Computed values

crystal, space group, case, functional, remark, result
Hg2GeSe4, P-42m, (001) surface, r²SCAN+rVV10, -, surface energy per unit area 0.31 J/m^2
TiV3O, "P4/mmm, tetragonal", spin-orbit: if heavy, anisotropic Eliashberg theory in r²SCAN, -, "anisotropic Migdal–Eliashberg critical temperature Tc (r²SCAN, SOC-corrected where applicable) 4.7 K"
PtInSe3, "P-3m1, trigonal", -, HSE06, -, theoretical VBM–CBM gap 0.37 eV
KInO2, "R-3m, rhombohedral", "temperature: 600, bands: hse06, doping: 21", r²SCAN's bands fitted to HSE06's (with spin-orbit coupling), -, "Eg used (HSE06+SOC, < 0 for band overlap) 3.72 eV"
strontium lanthanum aluminate, "I4mm, tetragonal", -, HSE06, -, V/N 12.6 Å³ per atom
V2CH, "P3m1, trigonal", -, "phonons alone in PBEsol, at 300 K", -, electron mean free path at 300 K 9.9 nm
PtWO4, "P-1, triclinic", -, r²SCAN+U, -, density 9.53 g/cm3
Zr2B2C, "P6_3/mmc, hexagonal", -, r2SCAN, -, V/N 11.4 Å³ per atom
wurtz-stannite Ag2CdGeS4, -, -, r²SCANh, -, ε_inf 5.78; lowest Γ-point optical vibrational wavenumber 30 cm-1; highest Γ-point phonon frequency including LO–TO splitting 413 cm-1
Tb4Ti3O12, "R-3, rhombohedral", -, r2SCAN, 4f moments left out, magnetization M 0.00 μB per atom
sodium bismuth sulfide, "R-3m, rhombohedral", -, r2SCAN, -, ε_inf 7.62; lowest Γ-point optical vibrational wavenumber 78 cm-1; highest Γ-point phonon frequency including LO–TO splitting 276 cm-1; average polar-mode frequency ⟨ω⟩ 86 cm-1
Y2C13F, "P3m1, trigonal", -, "a learned potential, on a structure that the potential relaxed and DFT didn't", -, "MLIP-relaxed volume (no DFT relaxation) 10.32 Å³ per atom; E_f (MLIP energy and geometry, not DFT-relaxed) -0.348 eV atom⁻¹; MLP-predicted formation energy with respect to competing phases for a structure relaxed by the MLP only, without DFT 155 meV atom⁻¹"
BiMg2GaO6, "R3, rhombohedral", -, HSE06, -, theoretical minimum direct band gap 3.27 eV; theoretical energy gap including spin-orbit interaction 3.14 eV
HfPd5Al2, "I4/mmm, tetragonal", spin-orbit: if heavy, "the Boltzmann equation for a metal (on r²SCAN's electron-phonon coupling, with PBEsol's spin-orbit correction)", -, "phonon-limited electrical resistivity at 300 K (r2SCAN, including any spin-orbit correction) 18.13 uOhm cm; e-ph-limited resistivity at 300 K, minimised over current direction 14.59 uOhm cm; resistivity anisotropy ρ_max/ρ_min 2.41; electronic mean free path ℓ at T = 300 K from r²SCAN, with any spin–orbit coupling correction included 12.3 nm; electron transport relaxation time τtr at 300 K (Drude model, r2SCAN, incl. any SOC correction) 18.6 fs; 300 K resistivity of 8-nm-wide square nanowires from r2SCAN, corrected for spin-orbit interaction where applicable 28.1 uOhm cm"
CaHgTi2O6, I-42m, -, DD-r²SCANH with spin-orbit coupling, -, minimum direct energy gap less the fundamental gap with the dielectric-dependent hybrid DD-r²SCANH 0.11 eV
Rh2B, "Fm-3m, cubic", -, PBEsol, -, magnetization M 0.00 μB per atom